With HSE06@PBE, we obtain for a free-standing 2D crystal of Bi$_2$Se$_2$Te (+1.6% in-plane biaxial strain) a VBM depth below vacuum of 6.23 eV.
With r2SCAN, we obtain for a free-standing 2D crystal of MoS$_2$ a VBM depth below vacuum of 6.08 eV.